crystal; symmetry; system; theory; result
CaNbOF5; I4mm, tetragonal; -; r²SCAN; "crystal density 2.73 g/cm^3; cohesive energy Ec 5.59 eV/atom"
zircon-type LaVO4; -; -; r²SCAN; net magnetic moment μ 0.00 μ_B/atom
CeTh2O4S2; I4/mmm, tetragonal; temperature: 300; Boltzmann equation in PBEsol; average phonon thermal conductivity at room temperature from Boltzmann transport with the PBEsol functional 10.09 W m⁻¹ K⁻¹
Tm2O2Se; P-3m1, trigonal; temperature: 300, carriers: holes, doping: 19; r²SCAN; hole deformation potential Ξh 4.9 eV
SrMnSbF; P4/nmm, tetragonal; -; r²SCAN; "maximum local magnetic moment 4.12 Bohr magnetons; magnetization 0.00 T; energy advantage of parallel spin alignment over the best alternative arrangement -347 meV per magnetic atom"
La2MgTiO6; P21/c, monoclinic; -; HSE; calculated minimum direct band gap 4.94 eV
LiPdSn4; I4/mcm, tetragonal; -; r²SCAN; V/N 22.0 Å³ per atom
TlCuBe2Te4; I-4, tetragonal; -; r²SCAN; E_f -0.29 eV/atom
TaO2Cl; Cmcm, orthorhombic; -; r2SCAN, of the electrons alone, at long wavelengths; "index of refraction 2.003; double refraction 0.341"
Li2MgS2; P-3m1; -; HSE; V/N 16.0 Å³ per atom
Ta2MoB2; P4/mbm, tetragonal; -; r²SCAN; calculated bandgap energy 0.00 eV
Ca5Au3; I4/mcm, tetragonal; -; r²SCAN; E_f -0.71 eV/atom
BaCaPd; P213; -; a learned potential, which relaxed it where DFT didn't; "relaxed volume (MLIP only) 35.21 Å³ per atom; formation energy after relaxation with a machine-learned potential only -0.414 eV/atom; energy above hull after MLIP-only relaxation 64 meV atom⁻¹"
SnP3; R-3m, rhombohedral; -; anisotropic Eliashberg theory in r2SCAN; Tc (anisotropic Eliashberg, r2SCAN) 0.2 K
ScZr2S4; Cmmm; -; r²SCAN; E_f -1.93 eV/atom
Tl2CdSiTe4; I-42m; -; HSE; calculated bandgap energy 1.06 eV